Relaxed structures from a DFT study of these cases:
- a 2-atom Fe cluster on bare β-Si3N4(0001)
- a single Fe adatom on bare β-Si3N4(0001)
- a 3-atom Fe cluster on bare β-Si3N4(0001)
- a 4-atom Fe cluster on bare β-Si3N4(0001)
- a 5-atom Fe cluster on bare β-Si3N4(0001)
- a 6-atom Fe cluster on bare β-Si3N4(0001)

They can include metastable forms and reference structures, such as a clean host or a free molecule. Learned potentials proposed many of the starting structures, and made any amorphous part.

A slab (Fe4H18N60Si45, net moment 14 μB), relaxed in r2SCAN+rVV10 with the first 60 atoms held:
127
Lattice="13.1581 0 0 -6.5791 11.3953 0 0 0 25.8" pbc="T T F"
H 10.907 0.976 2
H 6.859 1.36 2
H 1.971 1.461 2
H 4.328 4.775 2
H 0.28 5.159 2
H 8.55 5.26 2
H -2.251 8.573 2
H 6.859 8.957 2
H 1.971 9.058 2
H 4.547 1.866 2.36
H -0.658 2.726 2.36
H 9.269 3.005 2.36
H -2.032 5.664 2.36
H 5.922 6.525 2.36
H 2.69 6.803 2.36
H 4.547 9.463 2.36
H -0.657 10.323 2.36
H -3.889 10.601 2.36
N 8.772 0 3.197
Si 10.487 0.212 3.197
Si 7.731 1.379 3.197
Si 1.52 2.207 3.197
N -0.204 2.392 3.197
N 4.609 2.426 3.197
N 8.752 2.779 3.197
N 2.193 3.798 3.197
Si 3.908 4.011 3.197
Si 1.152 5.177 3.197
Si 8.099 6.006 3.197
N -1.97 6.225 3.197
N 6.376 6.19 3.197
N 2.173 6.577 3.197
N -4.386 7.597 3.197
Si -2.672 7.809 3.197
Si 7.731 8.975 3.197
Si 1.52 9.804 3.197
N -0.204 9.989 3.197
N 4.609 10.023 3.197
N -4.406 10.375 3.197
N 4.386 0 4.649
N 10.985 1.02 4.649
N 1.97 1.372 4.649
N 6.782 1.406 4.649
Si 5.059 1.591 4.649
Si -1.152 2.42 4.649
Si 9.251 3.586 4.649
N -2.193 3.798 4.649
N 4.406 4.818 4.649
N 0.203 5.205 4.649
N 8.549 5.171 4.649
Si -1.52 5.39 4.649
Si 5.427 6.218 4.649
Si 2.672 7.384 4.649
N 4.386 7.597 4.649
N -2.173 8.617 4.649
N 1.97 8.969 4.649
N 6.782 9.003 4.649
Si 5.059 9.188 4.649
Si -1.152 10.017 4.649
Si -3.908 11.183 4.649
N 8.779 -0.001 6.127
Si 10.496 0.188 6.075
Si 7.739 1.398 6.075
Si 1.484 2.207 6.077
N -0.241 2.348 6.121
N 4.659 2.43 6.107
N 8.735 2.814 6.11
N 2.188 3.793 6.12
Si 3.914 3.986 6.069
Si 1.154 5.188 6.11
Si 8.088 6.007 6.077
N -1.951 6.2 6.109
N 6.356 6.161 6.108
N 2.188 6.581 6.085
N -4.384 7.601 6.124
Si -2.644 7.787 6.112
Si 7.768 9.009 6.065
Si 1.475 9.806 6.097
N -0.235 9.994 6.103
N 4.654 10.012 6.114
N -4.424 10.434 6.119
N 6.802 1.304 7.542
N 4.318 4.846 7.536
Si 2.676 7.415 7.516
N 1.957 8.985 7.527
N 4.362 0.034 7.58
N 10.954 0.939 7.587
N 2.002 1.467 7.561
Si 5.076 1.603 7.635
Si 9.239 3.59 7.641
N 10.96 3.757 7.579
N 0.25 5.217 7.578
N 8.593 5.227 7.56
Si -1.502 5.339 7.59
Si 5.441 6.171 7.619
N 4.418 7.606 7.617
N -2.216 8.623 7.551
N 6.849 8.96 7.553
Si 5.145 9.185 7.576
Si -1.207 10.04 7.579
Si -3.925 11.243 7.645
Si -1.171 2.375 7.656
Si 7.968 1.377 8.771
Si 1.328 2.421 8.804
Si 3.805 3.791 8.774
Si 7.955 6.222 8.782
Si -5.134 9.062 8.797
Si 3.81 11.313 8.813
N 4.622 2.434 9.022
N 8.775 2.743 9.016
N -1.985 6.172 8.98
N 6.355 6.236 9.031
N 2.353 6.602 8.994
N -0.248 10.02 8.982
N -0.254 2.377 9.06
Si 1.132 5.355 9.114
Si -2.51 7.788 9.085
Si 1.405 9.646 9.089
N 4.58 9.878 9.059
N -4.4 10.459 9.054
N 2.164 3.852 9.276
N -4.34 7.619 9.267
N 2.173 11.315 9.269
Fe 3.797 8.091 9.745
Fe -0.685 6.405 10.375
Fe 1.395 7.603 10.378
Fe -0.756 8.822 10.385

A slab (Fe4H18N60Si45, net moment 8 μB), relaxed in r2SCAN+rVV10 with the first 60 atoms held:
127
Lattice="13.1581 0 0 -6.5791 11.3953 0 0 0 25.8" pbc="T T F"
H 10.907 0.976 2
H 6.859 1.36 2
H 1.971 1.461 2
H 4.328 4.775 2
H 0.28 5.159 2
H 8.55 5.26 2
H -2.251 8.573 2
H 6.859 8.957 2
H 1.971 9.058 2
H 4.547 1.866 2.36
H -0.658 2.726 2.36
H 9.269 3.005 2.36
H -2.032 5.664 2.36
H 5.922 6.525 2.36
H 2.69 6.803 2.36
H 4.547 9.463 2.36
H -0.657 10.323 2.36
H -3.889 10.601 2.36
N 8.772 0 3.197
Si 10.487 0.212 3.197
Si 7.731 1.379 3.197
Si 1.52 2.207 3.197
N -0.204 2.392 3.197
N 4.609 2.426 3.197
N 8.752 2.779 3.197
N 2.193 3.798 3.197
Si 3.908 4.011 3.197
Si 1.152 5.177 3.197
Si 8.099 6.006 3.197
N -1.97 6.225 3.197
N 6.376 6.19 3.197
N 2.173 6.577 3.197
N -4.386 7.597 3.197
Si -2.672 7.809 3.197
Si 7.731 8.975 3.197
Si 1.52 9.804 3.197
N -0.204 9.989 3.197
N 4.609 10.023 3.197
N -4.406 10.375 3.197
N 4.386 0 4.649
N 10.985 1.02 4.649
N 1.97 1.372 4.649
N 6.782 1.406 4.649
Si 5.059 1.591 4.649
Si -1.152 2.42 4.649
Si 9.251 3.586 4.649
N -2.193 3.798 4.649
N 4.406 4.818 4.649
N 0.203 5.205 4.649
N 8.549 5.171 4.649
Si -1.52 5.39 4.649
Si 5.427 6.218 4.649
Si 2.672 7.384 4.649
N 4.386 7.597 4.649
N -2.173 8.617 4.649
N 1.97 8.969 4.649
N 6.782 9.003 4.649
Si 5.059 9.188 4.649
Si -1.152 10.017 4.649
Si -3.908 11.183 4.649
Si 10.477 0.165 6.059
Si 7.738 1.4 6.109
Si 1.539 2.223 6.071
N -0.187 2.385 6.075
N 4.621 2.409 6.109
N 8.769 2.801 6.108
N 2.206 3.813 6.124
Si 3.939 4.001 6.113
Si 1.182 5.213 6.07
Si 8.061 6.004 6.107
N -1.924 6.209 6.121
N 6.345 6.186 6.109
N 2.155 6.634 6.122
N -4.383 7.594 6.132
Si -2.66 7.787 6.08
Si 7.733 8.996 6.082
Si 1.478 9.806 6.073
N -0.246 9.959 6.117
N 4.646 10.015 6.1
N -4.435 10.423 6.116
N 2.172 11.393 6.107
N 10.923 1.04 7.459
Si -1.152 2.358 7.493
Si 9.277 3.631 7.547
N 6.795 8.911 7.548
N 2 9.061 7.549
N 1.954 1.443 7.586
N 6.83 1.455 7.58
Si 5.077 1.558 7.588
N -2.147 3.796 7.628
N 4.356 4.838 7.559
N 0.261 5.127 7.555
N 8.55 5.187 7.559
Si -1.455 5.413 7.636
Si 5.37 6.264 7.581
Si 2.657 7.454 7.644
N 4.364 7.651 7.599
N -2.245 8.598 7.567
Si -1.178 9.994 7.648
N -2.212 11.385 7.584
Si 5.059 9.242 7.657
Si -3.934 11.195 7.65
Si 1.316 2.432 8.805
Si 1.417 5.283 8.798
Si -2.743 7.542 8.805
Si 7.962 8.994 8.776
Si 1.355 10.043 8.781
Si 10.493 0.179 8.928
N -0.321 2.398 9.04
N 4.586 2.396 8.982
N 8.991 2.772 9.047
N 6.338 6.228 8.98
N -0.235 10.016 9.033
N 4.624 10.11 9.014
N -4.411 10.374 9.033
Si 7.72 1.512 9.113
Si 4.041 4.005 9.084
Si 8.002 5.893 9.094
N -1.933 6.17 9.055
N 2.189 6.657 9.053
N 8.757 0.065 9.255
N 2.187 3.821 9.288
N 8.762 7.545 9.27
Fe 10.914 2.661 9.646
Fe 5.912 2.595 10.34
Fe 7.96 3.838 10.405
Fe 5.85 5.027 10.365

A slab (Fe4H18N60Si45, net moment 14 μB), relaxed in r2SCAN+rVV10 with the first 60 atoms held:
127
Lattice="13.1581 0 0 -6.5791 11.3953 0 0 0 25.8" pbc="T T F"
H 10.907 0.976 2
H 6.859 1.36 2
H 1.971 1.461 2
H 4.328 4.775 2
H 0.28 5.159 2
H 8.55 5.26 2
H -2.251 8.573 2
H 6.859 8.957 2
H 1.971 9.058 2
H 4.547 1.866 2.36
H -0.658 2.726 2.36
H 9.269 3.005 2.36
H -2.032 5.664 2.36
H 5.922 6.525 2.36
H 2.69 6.803 2.36
H 4.547 9.463 2.36
H -0.657 10.323 2.36
H -3.889 10.601 2.36
N 8.772 0 3.197
Si 10.487 0.212 3.197
Si 7.731 1.379 3.197
Si 1.52 2.207 3.197
N -0.204 2.392 3.197
N 4.609 2.426 3.197
N 8.752 2.779 3.197
N 2.193 3.798 3.197
Si 3.908 4.011 3.197
Si 1.152 5.177 3.197
Si 8.099 6.006 3.197
N -1.97 6.225 3.197
N 6.376 6.19 3.197
N 2.173 6.577 3.197
N -4.386 7.597 3.197
Si -2.672 7.809 3.197
Si 7.731 8.975 3.197
Si 1.52 9.804 3.197
N -0.204 9.989 3.197
N 4.609 10.023 3.197
N -4.406 10.375 3.197
N 4.386 0 4.649
N 10.985 1.02 4.649
N 1.97 1.372 4.649
N 6.782 1.406 4.649
Si 5.059 1.591 4.649
Si -1.152 2.42 4.649
Si 9.251 3.586 4.649
N -2.193 3.798 4.649
N 4.406 4.818 4.649
N 0.203 5.205 4.649
N 8.549 5.171 4.649
Si -1.52 5.39 4.649
Si 5.427 6.218 4.649
Si 2.672 7.384 4.649
N 4.386 7.597 4.649
N -2.173 8.617 4.649
N 1.97 8.969 4.649
N 6.782 9.003 4.649
Si 5.059 9.188 4.649
Si -1.152 10.017 4.649
Si -3.908 11.183 4.649
Si 10.487 0.198 6.073
Si 7.737 1.402 6.106
Si 1.507 2.214 6.073
N -0.219 2.349 6.107
N 4.614 2.407 6.095
N 8.766 2.793 6.095
N 2.196 3.814 6.133
Si 3.924 3.993 6.106
Si 1.169 5.212 6.077
Si 8.075 6 6.106
N -1.925 6.208 6.119
N 6.356 6.195 6.095
N 2.166 6.625 6.119
N -4.375 7.587 6.133
Si -2.65 7.777 6.077
Si 7.743 8.983 6.073
Si 1.481 9.802 6.077
N -0.241 9.958 6.119
N 4.654 10.031 6.107
N -4.436 10.411 6.107
N 2.178 11.391 6.133
N 10.876 1.06 7.542
N 2.058 1.447 7.542
N 6.802 8.889 7.542
Si 5.03 1.528 7.56
N 6.784 1.459 7.559
Si -1.141 2.389 7.632
Si 9.32 3.592 7.56
N -2.148 3.795 7.587
N 4.451 4.79 7.559
N 0.254 5.148 7.558
N 8.502 5.146 7.559
Si -1.474 5.383 7.642
Si 5.387 6.275 7.56
Si 2.655 7.428 7.642
N 4.366 7.637 7.587
N -2.249 8.602 7.558
N 1.994 9.041 7.558
Si 5.08 9.213 7.632
Si -1.181 9.98 7.642
Si -3.94 11.189 7.632
N -2.218 11.358 7.587
Fe 6.579 3.799 8.371
Si 1.374 2.397 8.772
Si 1.409 5.245 8.802
Si -2.742 7.552 8.802
Si -5.19 9.007 8.772
Si 1.332 9.993 8.802
Si 3.816 11.386 8.772
N 4.679 2.456 8.938
N 8.691 2.825 8.938
N 6.366 6.114 8.938
N -0.21 2.363 9.025
N -1.962 6.171 9.041
N 2.216 6.61 9.041
N -0.254 10.009 9.041
N 4.637 10.033 9.025
N -4.428 10.396 9.025
Si 7.658 1.471 9.151
Si 4.024 4.027 9.152
Si 8.055 5.897 9.151
N 8.751 0.024 9.269
N 2.224 3.805 9.269
N 8.762 7.567 9.269
Fe 5.921 2.552 10.438
Fe 7.988 3.852 10.438
Fe 5.828 4.991 10.438

A slab (Fe4H18N60Si45, net moment 8 μB), relaxed in PBEsol with the first 60 atoms held:
127
Lattice="13.1581 0 0 -6.5791 11.3953 0 0 0 25.8" pbc="T T F"
H 10.907 0.976 2
H 6.859 1.36 2
H 1.971 1.461 2
H 4.328 4.775 2
H 0.28 5.159 2
H 8.55 5.26 2
H -2.251 8.573 2
H 6.859 8.957 2
H 1.971 9.058 2
H 4.547 1.866 2.36
H -0.658 2.726 2.36
H 9.269 3.005 2.36
H -2.032 5.664 2.36
H 5.922 6.525 2.36
H 2.69 6.803 2.36
H 4.547 9.463 2.36
H -0.657 10.323 2.36
H -3.889 10.601 2.36
N 8.772 0 3.197
Si 10.487 0.212 3.197
Si 7.731 1.379 3.197
Si 1.52 2.207 3.197
N -0.204 2.392 3.197
N 4.609 2.426 3.197
N 8.752 2.779 3.197
N 2.193 3.798 3.197
Si 3.908 4.011 3.197
Si 1.152 5.177 3.197
Si 8.099 6.006 3.197
N -1.97 6.225 3.197
N 6.376 6.19 3.197
N 2.173 6.577 3.197
N -4.386 7.597 3.197
Si -2.672 7.809 3.197
Si 7.731 8.975 3.197
Si 1.52 9.804 3.197
N -0.204 9.989 3.197
N 4.609 10.023 3.197
N -4.406 10.375 3.197
N 4.386 0 4.649
N 10.985 1.02 4.649
N 1.97 1.372 4.649
N 6.782 1.406 4.649
Si 5.059 1.591 4.649
Si -1.152 2.42 4.649
Si 9.251 3.586 4.649
N -2.193 3.798 4.649
N 4.406 4.818 4.649
N 0.203 5.205 4.649
N 8.549 5.171 4.649
Si -1.52 5.39 4.649
Si 5.427 6.218 4.649
Si 2.672 7.384 4.649
N 4.386 7.597 4.649
N -2.173 8.617 4.649
N 1.97 8.969 4.649
N 6.782 9.003 4.649
Si 5.059 9.188 4.649
Si -1.152 10.017 4.649
Si -3.908 11.183 4.649
Si 10.474 0.164 6.059
Si 7.736 1.396 6.113
Si 1.544 2.22 6.082
N -0.182 2.391 6.078
N 4.619 2.41 6.117
N 8.77 2.798 6.112
N 2.208 3.814 6.138
Si 3.94 4.008 6.121
Si 1.179 5.211 6.079
Si 8.066 6.003 6.114
N -1.921 6.21 6.13
N 6.346 6.188 6.115
N 2.154 6.637 6.131
N -4.382 7.596 6.15
Si -2.657 7.793 6.091
Si 7.726 8.996 6.092
Si 1.479 9.801 6.081
N -0.247 9.958 6.124
N 4.646 10.014 6.104
N -4.438 10.424 6.123
N 2.17 11.389 6.114
N 10.918 1.052 7.445
Si -1.149 2.361 7.5
N 1.95 1.437 7.605
N 6.832 1.46 7.587
Si 5.078 1.563 7.6
Si 9.281 3.624 7.555
N -2.144 3.801 7.65
N 4.355 4.849 7.569
N 0.262 5.119 7.571
N 8.553 5.182 7.567
Si 5.375 6.275 7.593
N 4.365 7.662 7.62
N -2.24 8.604 7.582
N 6.782 8.905 7.56
N 2.006 9.062 7.562
N -2.213 11.388 7.595
Si -1.456 5.424 7.655
Si 2.656 7.449 7.658
Si 5.045 9.265 7.676
Si -1.167 10.002 7.662
Si -3.937 11.185 7.663
Si 1.308 2.435 8.828
Si 1.433 5.276 8.81
Si -2.755 7.542 8.819
Si 7.96 8.979 8.787
Si 1.371 10.069 8.789
Si 10.503 0.243 8.95
N 4.613 2.401 9.013
N 6.335 6.214 9.007
N 4.611 10.146 9.031
Si 7.705 1.524 9.131
N -0.343 2.394 9.075
N 9.014 2.774 9.077
Si 4.064 4.021 9.105
Si 8.009 5.865 9.114
N -1.936 6.169 9.086
N 2.203 6.658 9.084
N -0.226 10.046 9.055
N -4.396 10.357 9.056
N 8.762 0.095 9.287
N 2.204 3.816 9.321
N 8.751 7.527 9.304
Fe 10.911 2.665 9.618
Fe 5.935 2.622 10.342
Fe 7.972 3.813 10.397
Fe 5.901 4.998 10.363

A slab (Fe4H18N60Si45, net moment 8 μB), relaxed in rev-vdW-DF2 with the first 60 atoms held:
127
Lattice="13.1581 0 0 -6.5791 11.3953 0 0 0 25.8" pbc="T T F"
H 10.907 0.976 2
H 6.859 1.36 2
H 1.971 1.461 2
H 4.328 4.775 2
H 0.28 5.159 2
H 8.55 5.26 2
H -2.251 8.573 2
H 6.859 8.957 2
H 1.971 9.058 2
H 4.547 1.866 2.36
H -0.658 2.726 2.36
H 9.269 3.005 2.36
H -2.032 5.664 2.36
H 5.922 6.525 2.36
H 2.69 6.803 2.36
H 4.547 9.463 2.36
H -0.657 10.323 2.36
H -3.889 10.601 2.36
N 8.772 0 3.197
Si 10.487 0.212 3.197
Si 7.731 1.379 3.197
Si 1.52 2.207 3.197
N -0.204 2.392 3.197
N 4.609 2.426 3.197
N 8.752 2.779 3.197
N 2.193 3.798 3.197
Si 3.908 4.011 3.197
Si 1.152 5.177 3.197
Si 8.099 6.006 3.197
N -1.97 6.225 3.197
N 6.376 6.19 3.197
N 2.173 6.577 3.197
N -4.386 7.597 3.197
Si -2.672 7.809 3.197
Si 7.731 8.975 3.197
Si 1.52 9.804 3.197
N -0.204 9.989 3.197
N 4.609 10.023 3.197
N -4.406 10.375 3.197
N 4.386 0 4.649
N 10.985 1.02 4.649
N 1.97 1.372 4.649
N 6.782 1.406 4.649
Si 5.059 1.591 4.649
Si -1.152 2.42 4.649
Si 9.251 3.586 4.649
N -2.193 3.798 4.649
N 4.406 4.818 4.649
N 0.203 5.205 4.649
N 8.549 5.171 4.649
Si -1.52 5.39 4.649
Si 5.427 6.218 4.649
Si 2.672 7.384 4.649
N 4.386 7.597 4.649
N -2.173 8.617 4.649
N 1.97 8.969 4.649
N 6.782 9.003 4.649
Si 5.059 9.188 4.649
Si -1.152 10.017 4.649
Si -3.908 11.183 4.649
Si 10.477 0.167 6.068
Si 7.734 1.399 6.12
Si 1.541 2.221 6.086
N -0.187 2.388 6.085
N 4.622 2.409 6.123
N 8.769 2.801 6.119
N 2.207 3.814 6.138
Si 3.942 4.008 6.126
Si 1.178 5.213 6.085
Si 8.065 6 6.12
N -1.921 6.208 6.135
N 6.344 6.186 6.121
N 2.155 6.637 6.135
N -4.383 7.594 6.148
Si -2.657 7.792 6.096
Si 7.727 8.996 6.097
Si 1.479 9.801 6.087
N -0.248 9.958 6.13
N 4.648 10.014 6.111
N -4.436 10.425 6.129
N 2.171 11.391 6.117
N 10.919 1.042 7.467
Si -1.153 2.357 7.514
N 1.95 1.441 7.613
N 6.834 1.46 7.602
Si 5.079 1.566 7.612
Si 9.275 3.623 7.571
N 4.356 4.841 7.582
N 0.261 5.125 7.581
N 8.548 5.184 7.583
Si 5.376 6.268 7.604
N 4.366 7.656 7.625
N -2.243 8.601 7.591
N 6.79 8.908 7.572
N 2.001 9.062 7.573
N -2.212 11.389 7.605
N -2.147 3.798 7.656
Si -1.457 5.421 7.663
Si 2.655 7.449 7.667
Si 5.053 9.258 7.684
Si -1.17 9.997 7.671
Si -3.937 11.191 7.673
Si 1.409 5.283 8.845
Si 7.948 8.994 8.822
Si 1.367 10.044 8.824
Si 1.316 2.417 8.859
Si -2.741 7.554 8.851
Si 10.508 0.222 8.975
N 4.61 2.402 9.03
N 6.332 6.212 9.025
N -0.338 2.392 9.086
N 9.001 2.776 9.096
Si 4.057 4.02 9.124
Si 8.008 5.873 9.135
N -1.935 6.167 9.098
N 2.203 6.658 9.098
N -0.234 10.033 9.073
N 4.622 10.127 9.053
N -4.4 10.373 9.075
Si 7.705 1.516 9.153
N 8.761 0.078 9.301
N 2.194 3.817 9.336
N 8.755 7.539 9.317
Fe 10.911 2.658 9.68
Fe 5.928 2.602 10.397
Fe 5.873 5.013 10.417
Fe 7.971 3.83 10.454

A slab (Fe4H18N60Si45, net moment 14 μB), relaxed in PBEsol with the first 60 atoms held:
127
Lattice="13.1581 0 0 -6.5791 11.3953 0 0 0 25.8" pbc="T T F"
H 10.907 0.976 2
H 6.859 1.36 2
H 1.971 1.461 2
H 4.328 4.775 2
H 0.28 5.159 2
H 8.55 5.26 2
H -2.251 8.573 2
H 6.859 8.957 2
H 1.971 9.058 2
H 4.547 1.866 2.36
H -0.658 2.726 2.36
H 9.269 3.005 2.36
H -2.032 5.664 2.36
H 5.922 6.525 2.36
H 2.69 6.803 2.36
H 4.547 9.463 2.36
H -0.657 10.323 2.36
H -3.889 10.601 2.36
N 8.772 0 3.197
Si 10.487 0.212 3.197
Si 7.731 1.379 3.197
Si 1.52 2.207 3.197
N -0.204 2.392 3.197
N 4.609 2.426 3.197
N 8.752 2.779 3.197
N 2.193 3.798 3.197
Si 3.908 4.011 3.197
Si 1.152 5.177 3.197
Si 8.099 6.006 3.197
N -1.97 6.225 3.197
N 6.376 6.19 3.197
N 2.173 6.577 3.197
N -4.386 7.597 3.197
Si -2.672 7.809 3.197
Si 7.731 8.975 3.197
Si 1.52 9.804 3.197
N -0.204 9.989 3.197
N 4.609 10.023 3.197
N -4.406 10.375 3.197
N 4.386 0 4.649
N 10.985 1.02 4.649
N 1.97 1.372 4.649
N 6.782 1.406 4.649
Si 5.059 1.591 4.649
Si -1.152 2.42 4.649
Si 9.251 3.586 4.649
N -2.193 3.798 4.649
N 4.406 4.818 4.649
N 0.203 5.205 4.649
N 8.549 5.171 4.649
Si -1.52 5.39 4.649
Si 5.427 6.218 4.649
Si 2.672 7.384 4.649
N 4.386 7.597 4.649
N -2.173 8.617 4.649
N 1.97 8.969 4.649
N 6.782 9.003 4.649
Si 5.059 9.188 4.649
Si -1.152 10.017 4.649
Si -3.908 11.183 4.649
Si 10.486 0.204 6.082
Si 7.732 1.399 6.114
Si 1.513 2.212 6.082
N -0.216 2.349 6.112
N 4.609 2.409 6.099
N 8.767 2.788 6.098
N 2.195 3.816 6.148
Si 3.924 3.999 6.114
Si 1.164 5.211 6.086
Si 8.08 5.997 6.114
N -1.923 6.208 6.126
N 6.36 6.199 6.099
N 2.164 6.626 6.126
N -4.373 7.587 6.148
Si -2.648 7.782 6.086
Si 7.738 8.979 6.082
Si 1.484 9.798 6.086
N -0.241 9.956 6.126
N 4.653 10.034 6.112
N -4.437 10.408 6.112
N 2.177 11.389 6.148
N 10.871 1.075 7.551
N 2.075 1.443 7.551
Si 5.024 1.535 7.568
N 6.78 1.462 7.571
Si -1.129 2.395 7.642
Si 9.316 3.584 7.568
N -2.149 3.795 7.6
N 4.455 4.793 7.571
N 0.25 5.146 7.573
N 8.502 5.141 7.571
Si 5.396 6.277 7.568
N 4.367 7.637 7.6
N -2.248 8.606 7.573
N 6.791 8.877 7.551
N 1.997 9.039 7.573
Si 5.069 9.22 7.643
Si -3.94 11.176 7.642
N -2.219 11.359 7.6
Si -1.482 5.387 7.655
Si 2.654 7.419 7.655
Si -1.173 9.985 7.655
Fe 6.579 3.799 8.371
Si 1.386 2.404 8.779
Si 1.42 5.234 8.813
Si -2.757 7.549 8.813
Si -5.191 8.993 8.779
Si 1.337 10.008 8.813
Si 3.804 11.394 8.779
N -0.203 2.373 9.047
N 4.709 2.475 8.957
N 8.661 2.841 8.957
N 6.367 6.08 8.957
N 4.626 10.033 9.047
N -4.423 10.385 9.047
N -1.98 6.159 9.069
N 2.235 6.601 9.069
N -0.255 10.03 9.069
Si 7.625 1.477 9.181
Si 4.045 4.053 9.181
Si 8.067 5.865 9.181
N 8.744 0.043 9.306
N 2.244 3.801 9.306
N 8.749 7.551 9.306
Fe 5.922 2.582 10.446
Fe 7.961 3.838 10.446
Fe 5.854 4.976 10.446

A slab (Fe4H18N60Si45, net moment 14 μB), relaxed in rev-vdW-DF2 with the first 60 atoms held:
127
Lattice="13.1581 0 0 -6.5791 11.3953 0 0 0 25.8" pbc="T T F"
H 10.907 0.976 2
H 6.859 1.36 2
H 1.971 1.461 2
H 4.328 4.775 2
H 0.28 5.159 2
H 8.55 5.26 2
H -2.251 8.573 2
H 6.859 8.957 2
H 1.971 9.058 2
H 4.547 1.866 2.36
H -0.658 2.726 2.36
H 9.269 3.005 2.36
H -2.032 5.664 2.36
H 5.922 6.525 2.36
H 2.69 6.803 2.36
H 4.547 9.463 2.36
H -0.657 10.323 2.36
H -3.889 10.601 2.36
N 8.772 0 3.197
Si 10.487 0.212 3.197
Si 7.731 1.379 3.197
Si 1.52 2.207 3.197
N -0.204 2.392 3.197
N 4.609 2.426 3.197
N 8.752 2.779 3.197
N 2.193 3.798 3.197
Si 3.908 4.011 3.197
Si 1.152 5.177 3.197
Si 8.099 6.006 3.197
N -1.97 6.225 3.197
N 6.376 6.19 3.197
N 2.173 6.577 3.197
N -4.386 7.597 3.197
Si -2.672 7.809 3.197
Si 7.731 8.975 3.197
Si 1.52 9.804 3.197
N -0.204 9.989 3.197
N 4.609 10.023 3.197
N -4.406 10.375 3.197
N 4.386 0 4.649
N 10.985 1.02 4.649
N 1.97 1.372 4.649
N 6.782 1.406 4.649
Si 5.059 1.591 4.649
Si -1.152 2.42 4.649
Si 9.251 3.586 4.649
N -2.193 3.798 4.649
N 4.406 4.818 4.649
N 0.203 5.205 4.649
N 8.549 5.171 4.649
Si -1.52 5.39 4.649
Si 5.427 6.218 4.649
Si 2.672 7.384 4.649
N 4.386 7.597 4.649
N -2.173 8.617 4.649
N 1.97 8.969 4.649
N 6.782 9.003 4.649
Si 5.059 9.188 4.649
Si -1.152 10.017 4.649
Si -3.908 11.183 4.649
Si 10.487 0.203 6.087
Si 7.731 1.401 6.12
Si 1.511 2.212 6.087
N -0.219 2.349 6.119
N 4.613 2.408 6.106
N 8.766 2.792 6.106
N 2.196 3.816 6.147
Si 3.926 3.999 6.12
Si 1.164 5.213 6.092
Si 8.08 5.995 6.12
N -1.923 6.206 6.131
N 6.357 6.196 6.106
N 2.166 6.627 6.131
N -4.372 7.586 6.147
Si -2.647 7.781 6.092
Si 7.739 8.981 6.087
Si 1.483 9.797 6.092
N -0.243 9.957 6.131
N 4.654 10.031 6.119
N -4.436 10.411 6.119
N 2.176 11.389 6.147
N 10.873 1.063 7.564
N 2.063 1.447 7.564
Si 5.025 1.536 7.581
N 6.782 1.459 7.585
Si 9.315 3.584 7.581
N -2.149 3.794 7.607
N 4.451 4.792 7.585
N 0.251 5.148 7.581
N 8.504 5.144 7.585
Si 5.397 6.276 7.581
N 4.368 7.637 7.607
N -2.247 8.604 7.581
N 6.8 8.885 7.564
N 1.995 9.04 7.581
N -2.219 11.36 7.607
Si -1.135 2.389 7.653
Si -1.479 5.386 7.664
Si 2.653 7.422 7.664
Si 5.077 9.218 7.653
Si -1.175 9.982 7.664
Si -3.943 11.184 7.653
Fe 6.579 3.799 8.393
Si 10.401 0.001 8.816
Si 1.378 2.387 8.816
Si 1.397 5.245 8.847
Si -2.736 7.563 8.847
Si -5.201 9.008 8.816
Si 1.338 9.983 8.847
N 4.694 2.467 8.977
N 8.674 2.832 8.977
N 6.369 6.096 8.977
N -0.216 2.365 9.067
N -1.972 6.16 9.083
N 2.23 6.608 9.083
N -0.259 10.023 9.084
N 4.639 10.027 9.067
N -4.424 10.4 9.067
Si 7.638 1.467 9.198
Si 4.03 4.047 9.198
Si 8.069 5.882 9.198
N 8.751 0.026 9.32
N 2.225 3.803 9.32
N 8.76 7.566 9.32
Fe 5.924 2.562 10.481
Fe 7.977 3.85 10.481
Fe 5.835 4.984 10.481
